First-principles data

With PET-OMat-S (machine-learned potential), we obtain for AgHg2GaTe4 (I-42m) a formation energy per atom of -0.22 eV/atom.

With LDA, we obtain for Cs<sub>3</sub>Ag<sub>3</sub>P<sub>2</sub> (R-3m, No. 166) (remark: doubtful: it includes the strain energy of another functional's geometry) a formation energy per atom of -0.39 eV/atom.

Calculations on Pt<sub>2</sub>FeCo (Imm2, No. 44) with GGA-PBEsol yield a formation energy per atom of -0.02 eV/atom.

With HSE06, we obtain for Fe4Pt3Pd2 (C2/m) (remark: doubtful: it includes the strain energy of another functional's geometry) a formation energy per atom of -0.43 eV/atom.

Calculations on orthorhombic Hg4SSeTe2 (Ama2) with r²SCAN (remark: doubtful) yield a formation energy per atom of -0.19 eV/atom.

Calculations on ZrFeH (Pmma, No. 51) with rVV10 yield a formation energy per atom of -0.28 eV/atom.

With BEEF-vdW, we obtain for Sr<sub>2</sub>Zn<sub>3</sub>Cd<sub>5</sub> (P-4m2, No. 115) a formation energy per atom of -0.23 eV/atom.

With GGA-PBEsol, we obtain for Na<sub>4</sub>Ga<sub>4</sub>As<sub>3</sub>P (P1, No. 1) a formation energy per atom of -0.38 eV/atom.